Simulation summary

| Compound | System | Functional | Remark | Result |
|---|---|---|---|---|
| 2-atom Zn cluster adsorbed on H-passivated Si(100)-2×1, one H bonded to every dimer atom | adsorption only, no surface reaction | GGA-PBEsol | the same calculation in r2SCAN+rVV10 missed its lab check | flat-lying to heaped or upright conversion energy 0.25 eV |
| amorphous oxide with a metal composition of In:Ga:Zn = 1:3:6 | O atom (neighbours Ga at 1.86 Å (which has 4 O), Zn at 2.02 Å (4 O), Zn at 2.03 Å (4 O), Zn at 2.11 Å (4 O)), defect-free, melt-quenched sample 8, broadened by 1 eV, energy scale aligned to the experimental peak of ZnO | r2SCAN with half a core hole | not checked against measurements; a learned potential made the glass | O K-edge XAS peak cross-section (1st of 4 peaks) 1.26 Mb; O K-edge XAS peak cross-section (peak 2 of 4) 1.60 Mb; σ_peak (O K-edge XAS, peak 3 of 4) 0.45 Mb; σ_abs at the 4th of 4 O K-edge maxima 0.56 Mb |